DFT results

compound  space group  method  result
monoclinic Y6CN2  C2/m  r2SCAN+rVV10  electrons outside the atoms per formula unit 0.13
monoclinic Ca2ZrMoO6  P2_1/c  r2SCAN+U  electron mass (at 2° from the normal to the ab plane) 1.2 m_e; electron mass (along b) 1.8 m_e; electron mass (at 2° from a) 1.9 m_e
Mg6Ir5Zn  Cmmm  r2SCAN  permittivity at 633 nm (ε1) -11; permittivity at 633 nm (ε2) 18
trigonal Cs3BiPa2O9  P-3m1  r2SCAN  hole mass (in the ab plane) 1.9 m_e; hole mass (along c) 1.2 m_e
kingstonite (Rh3S4)  C2/m  r2SCAN  elastic constant (C44) 81.6 GPa; elastic constant (C55) 71.4 GPa; elastic constant (C66) 76.8 GPa; elastic constant (C15) 21.1 GPa; elastic constant (C25) -15.6 GPa; elastic constant (C35) -6.6 GPa
monoclinic Zr3TiF15  C2/c  HSE06  calculated band gap 3.1 eV
Bi6TiV2O16  C2  r2SCAN  volume 15 Å³/atom
CsCl-type CsAu  Pm-3m  r2SCAN  energy of formation -0.4 eV/atom
monoclinic MoNiB2  P2_1/m  r2SCAN  energy of formation -0.4 eV/atom
monoclinic Ra2OIF  C2/m  HSE06  calculated band gap 3.8 eV
Sr2Pd6As5  I4/mmm  r2SCAN  wavelength (dip in reflectance) 740 nm; reflectance (dip in reflectance) 47 %
tetragonal BaCaMg2Ni  P4/mmm  r2SCAN  unscreened plasma energy of free electrons 3.24 eV; least unscreened plasma energy over polarisations 3.06 eV; lowest plasmon 9.84 eV; plasmonic quality −ε1/ε2 at 633 nm 0.04; sunlight absorbed by an opaque piece 48 %; daylight through a 10 nm film 32 %
monoclinic Cs2PbNp2Se6  C2/m  r2SCAN+rVV10  electron density of states mass 10 m_e; effective density of conduction states at 300 K 8e+20 per cm³; distance to the next conduction band of its spin 0.00 eV; hole mass 6.3 m_e; hole density of states mass 5.2 m_e; effective density of valence states at 300 K 3e+20 per cm³
AcMgH5  Cmcm  r2SCAN shifted to the HSE06 gap  refractive index at 589 nm (along a) 2.42; refractive index at 589 nm (along b) 2.35; refractive index at 589 nm (along c) 2.41
orthorhombic Sc3MnB7  Cmcm  r2SCAN  electrons per atom (filled shells, Sc 3d) 1.8; band centre from the Fermi level (filled shells, Sc 3d) -2.85 eV; electrons per atom (filled shells, Mn 3d) 5.7; band centre from the Fermi level (filled shells, Mn 3d) -2.71 eV; electrons per atom (filled shells, B 2p) 2.6; band centre from the Fermi level (filled shells, B 2p) -4.33 eV
Sr2Cu3In  Fmmm  r2SCAN  nearest neighbours (Cu–Cu) 2.42 Å; nearest neighbours (Cu–In) 2.61 Å; nearest neighbours (Sr–Cu) 3.24 Å; nearest neighbours (Sr–In) 3.40 Å
orthorhombic CsRbAs2P  Fmmm  r2SCAN+rVV10  mean Bader basin volume (Cs) 41.7 Å³; mean Bader basin volume (Rb) 28.7 Å³; mean Bader basin volume (As) 35.7 Å³; mean Bader basin volume (P) 34.0 Å³
Zr2NiP  P21/m  r2SCAN  states at the Fermi level 0.59 per eV per atom
tetragonal Zr2Ni2Cu2InAl  P-4m2  r2SCAN  mean interband ε2 from 800 to 2500 nm 33
monoclinic TlMgRu2O8  C2/m  HSE06  sizes of the largest moments within atomic spheres (Ru) 0.62 μB; sizes of the largest moments within atomic spheres (O) 0.18 μB
orthorhombic Mo2Co3Rh3  Amm2  r2SCAN  electrons per atom (filled shells, Mo 4d) 5.2; band centre from the Fermi level (filled shells, Mo 4d) -3.24 eV; electrons per atom (filled shells, Co 3d) 7.7; band centre from the Fermi level (filled shells, Co 3d) -2.41 eV; electrons per atom (filled shells, Rh 4d) 8.2; band centre from the Fermi level (filled shells, Rh 4d) -3.52 eV
tetragonal Ni2AgAl3  P4/mmm  r2SCAN  colour CIELAB (L*) 75; colour CIELAB (a*) 2; colour CIELAB (b*) -6; colour CIELAB (C*) 6
tetragonal Cs4PaSe4  I-42m  r2SCAN+rVV10 shifted to the HSE06 gap  refractive index at long wavelengths 1.88; electronic permittivity 3.52; refractive index at 589 nm 1.93; birefringence at long wavelengths 0.011; birefringence at 589 nm 0.012; Abbe number 20
orthorhombic SiSeS  Ima2  r2SCAN+rVV10  elastic constant (C11) 117 GPa; elastic constant (C12) -0.9 GPa; elastic constant (C13) 5.1 GPa; elastic constant (C22) 14.5 GPa; elastic constant (C23) 11.4 GPa; elastic constant (C33) 13.9 GPa